Calculated properties

We ran r²SCAN+rVV10 on an F atom (bonded to Ir of the surface) of adsorbed atomic F on Ir(111), with a quarter layer of O in fcc hollows (2×2) (coverage 0.98 per nm²) and found that its fluorine–iridium bond distance to the surface is 1.94 Å and its height relative to the topmost heavy atom of the surface before adsorption is 0.7 Å.